First-principles data

Q: What does PBEsol give for monoclinic Y2GaBN4 (space group Pm, No. 6)?
A: The average Y-site bond length (4 nearest neighbors) is 2.348 Å.